1. RaBaZnN2 (C2/m): hybrid DFT (HSE06) assured p-type complexity factor at the HSE06 level 2, assured hole density-of-states effective mass (HSE06) 2.32 m_0, smallest HSE06 direct gap between the first and second conduction bands near the band edge (up to 5 eV) 0.4 eV, HSE06 max(⟨m_e*⟩, ⟨m_h*⟩) 1.47 m_0, HSE06-calculated contrast of electron vs. hole directions 6
2. AgLi4Cl5 (#139), carriers: both: a calculation of masses (PBEsol's bands fitted to HSE06's, with spin-orbit coupling only for holes) assured p-type complexity factor at the HSE06 level 5.9, minimum vertical separation between the two highest valence bands near the VBM (HSE06) 1.13 eV